Task: estimate the MACE-MPA-0 (machine-learned potential) result for YHfPt6 [Cmmm] (P4/mmm order).
Answer: atomic volume 17.0 Å³/atom

Q: What does DFT-PBEsol give for the Ti-Ga compound Ti5Ga6 [Cmmm]?
A: The atomic volume is 15.6 Å³/atom.